Calculations on KSrCrBr6 (P-31c) with r2SCAN+U+rVV10 yield a per-atom electron population of the occupied K(3p) states of 6.0, a K 3p-band center vs. VBM (occupied states) of -11.87 eV, a per-atom electron population of the occupied Cr(3d) states of 4.5, a Cr 3d-band center vs. VBM (occupied states) of -1.98 eV, a per-atom electron population of the occupied Br(4p) states of 5.6 and a Br 4p-band center vs. VBM (occupied states) of -1.29 eV.
Calculations on RuRhPt<sub>6</sub> (P4/mmm, tetragonal) with r2SCAN meta-GGA yield a per-atom electron population of the occupied Ru(4d) states of 7.1, a mean energy of the filled ruthenium 4d states measured from the Fermi level of -3.13 eV, a per-atom electron population of the occupied Rh(4d) states of 8.2, a mean energy of the filled rhodium 4d states measured from the Fermi level of -2.52 eV, a per-atom electron population of the occupied Pt(5d) states of 8.9 and a mean energy of the filled platinum 5d states measured from the Fermi level of -3.71 eV.
Calculations on C<sub>22</sub>H<sub>27</sub>Cl<sub>2</sub>NSn (C2, monoclinic) with r2SCAN+rVV10 yield a per-atom electron population of the occupied Sn(5p) states of 1.5, a Sn 5p-band center vs. VBM (occupied states) of -1.99 eV, a per-atom electron population of the occupied C(2p) states of 3.0, a C 2p-band center vs. VBM (occupied states) of -3.92 eV, a per-atom electron population of the occupied Cl(3p) states of 5.6 and a Cl 3p-band center vs. VBM (occupied states) of -0.85 eV.
With r2SCAN+rVV10, we obtain for RbRaBi (P6<sub>3</sub>/mmc, hexagonal) a per-atom electron population of the occupied Rb(4p) states of 6.0, a Rb 4p-band center vs. VBM (occupied states) of -13.08 eV, a per-atom electron population of the occupied Bi(6s) states of 1.9, a Bi 6s-band center vs. VBM (occupied states) of -9.71 eV, a per-atom electron population of the occupied Bi(6p) states of 4.9 and a Bi 6p-band center vs. VBM (occupied states) of -1.27 eV.